Sn2Ca4S3O5 [Pm], -1% (001) biaxial strain; HSE06; calculated band gap: 1.92 eV
K2CdTiO4 [I-4]; r2SCAN; lattice constant a: 5.907 Å; lattice constant c: 7.943 Å; density: 3.625 g/cm³; mean distance to the nearest neighbour: 2.094 Å
Ag3Cu [Pmmn]; PBEsol; elastic Debye temperature: 243.9 K
CdLaPS [R-3m], with the lattice vectors of LaZnPS; PET-MAD-S 1.6 (machine-learned potential); bulk modulus: 74 GPa
NaCs2SbClF5 [I4mm]; HSE06; calculated smallest direct gap: 5.181 eV
PtNiMg4S8 [C2/m], uniaxial [100] strain of +0.8%; r2SCAN; energy relative to the unstrained cell: 0.272 meV/atom; uniaxial stress, positive in tension: 0.622 GPa
Co8V3Ti [P-4m2], with the lattice vectors of TiV3Cr8; r2SCAN; calculated band gap: 0.00 eV
IrCoW2 [Pmma], -1.5% (010) biaxial strain; PBEsol; density of states within about 0.4 eV of the Fermi level: 0.759 states/eV per atom; energy relative to the unstrained cell: 13.31 meV/atom; mean in-plane stress, positive in tension: -10.17 GPa
CrMoSi2C4 [P3m1], on the lattice of NbMoSi2C4; r2SCAN; density of states within about 0.4 eV of the Fermi level: 0.253 states/eV per atom; spin polarisation near the Fermi level: 8.63 %; largest spin moment on one atom: 2.285 μB
InCo2Mn [Fm-3m]; HSE06; density of states within about 0.2 eV of the Fermi level: 0.244 states/eV per atom; spin polarisation near the Fermi level: -1.26 %; largest spin moment on one atom: 4.176 μB
SnSe3 [P4/nmm]; r2SCAN; density of states within about 0.2 eV of the Fermi level: 0.286 states/eV per atom; shear modulus (Hill average): 17.26 GPa; Young's modulus (Hill average): 44.94 GPa; elastic constant C11: 126.2 GPa; elastic constant C12: 68.09 GPa; elastic constant C13: 12.43 GPa
SrCd5Bi4 [P-3m1], -0.5% uniaxial strain along [11-20]; HSE06; calculated band gap: 0.00 eV
TaMnBa2O6 [Fm-3m]; revTPSS; density of states within about 0.2 eV of the Fermi level: 0.176 states/eV per atom; spin polarisation near the Fermi level: 100 %; largest spin moment on one atom: 3.639 μB
TiLa2CaO6 [R-3], with the lattice vectors of CaLa2ZrO6; HSE06; calculated smallest direct gap: 4.790 eV; median energy of the optical transitions: 9.187 eV
Cd5MgS3Se3 [P3m1]; PBEsol+D3(BJ) (remark: doubtful: it includes the strain energy of another functional's geometry); energy of formation: -0.68 eV/atom
C2I4O2Pt2 [C2/c]; optB88-vdW (remark: doubtful); mean electron mass: 1.93 m_e
Sn3AgAu3 [Cm], -0.5% (100) biaxial strain; SevenNet-l3i5 (machine-learned potential); energy relative to the unstrained cell: 0.145 meV/atom; mean in-plane stress, positive in tension: -0.197 GPa
ScK3H2F4 [C2/m]; HSE06; lattice constant a: 10.85 Å; lattice constant b: 6.271 Å; lattice constant c: 6.328 Å; density: 2.206 g/cm³; mean distance to the nearest neighbour: 2.210 Å; β of the conventional cell: 122.9 °
GaZn2AuSr [I4mm]; PBEsol (remark: without LO-TO splitting); top optical phonon: 187 cm-1
Mo2V5 [I4/mmm]; PBEsol; elastic constant C33: 332.8 GPa; elastic constant C44: 37.86 GPa; Poisson's ratio (Hill average): 0.372; longitudinal speed of sound in a polycrystal: 6.213 km/s; transverse speed of sound in a polycrystal: 2.807 km/s; elastic Debye temperature: 394.6 K
LaPtGe2 [Cmcm]; SevenNet-0 (machine-learned potential); volume: 21.5 Å³/atom
CoMo4Nb [F-43m], with the lattice vectors of NbFe4Co; PBEsol; calculated band gap: 0.00 eV
Zn7HgSe7Te [P3m1]; r2SCAN; energy of formation: -0.71 eV/atom
Hg2BeMgTe4 [P3m1]; PET-MAD-S 1.6 (machine-learned potential); lowest optical phonon at the zone centre (negative if imaginary): 20.86 cm⁻¹